Task: estimate the PBE result for GaF3 (R-3c) (fixed AlF3 cell).
Answer: calculated band gap 5.1 eV
As measured, unstrained GaF3 (R-3c) has a band gap of 9.8 eV.

Task: estimate the PBE0 result for Pb2TiS6 (P-3m1) (+1.5% (0001) biaxial strain, out-of-plane dimension fixed) (remark: doubtful: the step to a band edge, which was taken from another method's bands, may not hold here).
Answer: calculated band gap 1.3 eV

Q: What does LAK give for NbTaAl2O8 (C2)?
A: The calculated band gap is 3.4 eV.

Q: What does PBE give for TiHfSi4 (P2/c)?
A: The calculated band gap is 0.0 eV.